Computed values

HISS run on one added water molecule (whole or as two hydroxyls) in amorphous In-Ga-Zn oxide (In:Ga:Zn = 1:1:4), at a site beside a void where it rests at charge 0 as two hydroxyls, with O bonded to Zn at 2.06 Å, Zn at 2.07 Å, Zn at 2.14 Å, and O bonded to Ga at 2.02 Å, Zn at 2.03 Å, Zn at 2.24 Å, Fermi level at the conduction band minimum, against water vapour (remark: a learned potential made the glass; not checked against measurements, and a related check on crystals missed; without dispersion; one site in one model) finished: formation energy (charge 0) = -1.11 eV
r²SCAN+rVV10 run on unsupported (001) thin film of β-phase (C2/m) Ga2O3 with a thickness of 6 cation layers, 4 HF adsorbed per side per 37 Å², (2×1) surface unit cell, indices of the 12.2 × 3.0 × 5.8 Å bulk cell (remark: not checked against measurements; some molecules are loosely bound and turn easily; sensitive to the arrangement of H) finished: magnitude of the difference between its faces' vacuum levels = 0.01 eV, change in ionisation energy from the bare film (from the bulk band edge, mean of both faces) = -0.21 eV
rev-vdW-DF2 run on CO adsorbed on Mo(110) precovered with 8.0 O per nm², 1.12 nm² cell finished: shortest bond from adsorbate C to surface Mo = 2.03 Å, C-O bond length within the adsorbate = 1.17 Å
harmonic transition-state theory on rev-vdW-DF2 run on the reaction SiClCH3* → SiCH3* + Cl* on Si-terminated TaSi2(10-12) (remark: this method missed its lab check on barriers) finished: log10 of the forward rate constant in s⁻¹ (200 °C) = 9.6, log10 of the forward rate constant in s⁻¹ (300 °C) = 10.1, log10 of the forward rate constant in s⁻¹ (400 °C) = 10.5, log10 of the backward rate constant in s⁻¹ (300 °C, per site at unit coverages) = 4.0
HSE06 on r²SCAN geometries run on amorphous mixed oxide of indium, gallium and zinc in the atomic proportions 1:1:2, Zn atom (bonded to 4 O; 3.30 Å from the defect) at interstitial H (charge +1; as a hydroxyl; nearest metals In at 2.5 Å, Zn at 2.5 Å, Zn at 2.5 Å, Ga at 2.9 Å and In at 3.2 Å) (remark: such values missed their lab check; a learned potential made the glass) finished: quadrupole coupling C_Q of ⁶⁷Zn = 28.6 MHz
r2SCAN run on BaRh3Pb6 [Cmcm], relaxed using the r2SCAN functional, c the shortest axis and b the longest finished: product ρλ of resistivity and mean free path (constant mean free path, along a) = 27.0 ×10⁻¹⁶ Ω m², product ρλ of resistivity and mean free path (constant mean free path, along b) = 135 ×10⁻¹⁶ Ω m², product ρλ of resistivity and mean free path (constant mean free path, along c) = 14.0 ×10⁻¹⁶ Ω m², product ρλ of resistivity and mean free path (constant mean free path, from the conductivity's mean over directions) = 25.9 ×10⁻¹⁶ Ω m²
transition-state theory on r²SCAN+rVV10 run on bare Cu(100) surface, reaction MoO2Cl2 → MoO2Cl* + Cl* (dissociative adsorption), 1.01 nm² supercell (remark: this method missed its lab check on barriers) finished: log10 of the rate constant of crossing the barrier in s⁻¹ (from the adsorbed state, 100 °C) = 11.0, log10 of the rate constant of crossing the barrier in s⁻¹ (from the adsorbed state, 200 °C) = 11.3, log10 of the rate constant of crossing the barrier in s⁻¹ (from the adsorbed state, 300 °C) = 11.6, log10 of the rate constant of crossing the barrier in s⁻¹ (from the adsorbed state, 400 °C) = 11.7
r²SCAN+rVV10 run on Si(111), with one OH on each top Si atom, band of the torsion of OH bonded to Si (mixed with the motion of the slab's own bonds; 6 modes per cell), 1.2 nm² cell (remark: an idealized termination) finished: harmonic wavenumber of the band's lowest mode = 313 cm-1, harmonic wavenumber of the band's highest mode = 332 cm-1
PBEsol (partly with r²SCAN force constants) + T-matrix and Boltzmann transport run on indium gallium zinc oxide (ZnInGaO4) [R3m], oxygen-site nitrogen, 1×10^20 uncharged defects per cm³, each with 1 unpaired electron, at O positions with 3 Ga and 1 Zn in the first shell, ordered lattice, mean over all directions (remark: the same calculation in r2SCAN missed its lab check; leaves out scattering by the defect's spin or reorientation; the real, disordered material conducts heat much less well) finished: lattice thermal conductivity at 200 K = 38.3 W/(m K), lattice thermal conductivity at 400 K = 15.7 W/(m K), lattice thermal conductivity at 600 K = 9.82 W/(m K)
HSE06 (partly with r²SCAN force constants) + T-matrix and Boltzmann transport run on 4H-silicon carbide, lithium interstitial, 4H host, orientation-averaged, 1×10²⁰ defects per cm³ in charge state +1, scattering by free electrons and holes omitted (remark: the same calculation in r2SCAN missed its lab check on dopants that give free carriers; the defect's scattering is probably a little low) finished: reduction of the lattice thermal conductivity at 300 K = 19 %, added thermal resistivity at 300 K = 0.49 m K/kW
RPA@PBEsol//r²SCAN+rVV10 run on AlCl3 adsorbed on low-cristobalite SiO2(101) with a surface Cl density of 4.9 nm⁻², adsorbed as the whole molecule, 0.61 per square nanometre (remark: not checked against measurements; counts from the monomer, though the vapour can be largely dimers) finished: adsorption energy (negative if bound) = -0.45 eV
ωB97X-D3(BJ) run on IrCl3 + AlH3 → IrHCl2 + AlH2Cl (gas-phase ligand exchange) finished: Ir-Cl distance (reacting bond in the first reactant) = 2.18 Å, Ir-Cl Mayer bond order (reacting bond in the first reactant) = 1.14, Hirshfeld charge on the Ir in the first reactant = 0.28 e, Al-H distance (reacting bond in the second reactant) = 1.59 Å, Al-H Mayer bond order (reacting bond in the second reactant) = 0.95, Hirshfeld charge on the Al in the second reactant = 0.49 e
r2SCAN run on wurtzite Al0.75Sc0.25N with Ga on 25% of the cation sites, stress-free, one quasi-random Al24Sc12Ga12N48 cell finished: longitudinal sound speed along c at open circuit = 8.56 km/s
HSE06 run on V_O filled by one H in amorphous In-Zn-O, In:Zn = 1:1, mean over 3 sites with 4 In around the site, Fermi level at the conduction band minimum, against ½O2 and ½H2 (remark: a learned potential made the glass; not checked against measurements) finished: formation energy (charge +1) = 2.63 eV
r²SCAN+rVV10 run on Mo5 cluster adsorbed on monolayer MoS2, minimum-energy piled-up or vertical arrangement finished: shortest Mo-Mo distance within the cluster = 2.24 Å, shortest distance to a surface S atom = 2.28 Å, net Bader charge on the cluster = 1.72 e, net Hirshfeld spin moment on the cluster = 1.4 μB, adhesion energy against the free cluster frozen in this shape (positive if bound) = 5.84 eV
PBEsol ΔSCF on r²SCAN+rVV10 geometries run on clean α-Al2O3(0001) slab, C atom (bonded to 3 H and N; C-N 1.47 Å; one of 5 alike) of intact adsorbed ZrCp(NMe2)3, coverage 0.73 × 10¹⁴ cm⁻² (remark: its lab check passed, but had no case like this; partly dissociated, with a bond stretched by over 18%; at best metastable, as a reacted form is lower) finished: core-level C 1s binding energy (from the vacuum level of the adsorbate-free surface, calibrated to one measured line) = 290.43 eV